CuFeCs2H6 (P-3m1, No. 164)
functional: DFT-r2SCAN
highest spin moment in any atom-centred sphere: 0.97 μB